* MoVS4 (#187), Fe incorporated on the vanadium sublattice (Fe_V), 1 in 4: r2SCAN+D3(BJ) (remark: doubtful) substitution energy E_sub 1.95 eV
* B3N2P (R32), C substituting for N (site 2 of 2), 1 in 12: PBE+D3(BJ) substitution energy E_sub 2.89 eV
* CuAl5 (#65), Li incorporated on the Cu sublattice (LiCu), 1 in 6: MACE-MPA-0 (machine-learned potential) substitution energy E_sub -0.10 eV
* MgAg6Cl8 (#139), Se incorporated on the Cl sublattice (SeCl) (6-fold site), 1 in 16: MS2 (remark: doubtful: it includes the strain energy of another functional's geometry) substitution energy E_sub 1.18 eV
* GaAlN2 (#8), C incorporated on the N sublattice (CN) (site 2 of 6), 1 in 12: PBEsol+D3 (remark: doubtful: it includes the strain energy of another functional's geometry) substitution energy E_sub 4.58 eV
* Ba3P4 (#9), La incorporated on the Ba sublattice (LaBa) (site 2 of 2), 1 in 12: DFT (PBE) substitution energy E_sub -0.05 eV
* IrPdGe (#129), Si incorporated on the Ge sublattice (SiGe), 1 in 8: PET-MAD-S 1.6 (machine-learned potential) substitution energy E_sub -0.89 eV
* YSi2NbO8 (#82), N incorporated on the O sublattice (NO) (site 1 of 2), 1 in 16: AM05 (remark: doubtful: it includes the strain energy of another functional's geometry) substitution energy E_sub 4.47 eV
* SnSi5 (#119), Sb incorporated on the Sn sublattice (SbSn), 1 in 5: DFT (PBE) (remark: doubtful: it includes the strain energy of another functional's geometry) substitution energy E_sub 0.52 eV
* NbTi3Si2Ge2 (#6), Cu incorporated on the Si sublattice (CuSi) (site 1 of 2), 1 in 8: DFT (PBE) substitution energy E_sub 0.81 eV
* indium monotelluride (#140), Cd incorporated on the In sublattice (CdIn) (10-fold site), 1 in 16: optB88-vdW (remark: doubtful: it includes the strain energy of another functional's geometry) substitution energy E_sub 0.66 eV
* Al4PAs3 (#160), Se incorporated on the P sublattice (SeP), 1 in 4: DFT (PBEsol) substitution energy E_sub 0.49 eV
* In3AlPAs3 (P3m1), Sn substituting for In (site 3 of 3), 1 in 12: PET-MAD-S 1.6 (machine-learned potential) substitution energy E_sub 0.74 eV
* cassiterite (tin dioxide), In incorporated on the Sn sublattice (InSn), under +3% of biaxial strain in the (001) plane, 1 in 8: MACE-MPA-0 (machine-learned potential) substitution energy E_sub 1.41 eV
* Hf3ZrN4 (Pm-3m), S substituting for N (next to 4 Hf and 2 Zr), 1 in 16: SevenNet-0 (machine-learned potential) substitution energy E_sub 2.24 eV
* In (I4/mmm), Al substituting for In, 1 in 27: DFT (PBE) (remark: doubtful: it includes the strain energy of another functional's geometry) substitution energy E_sub 0.47 eV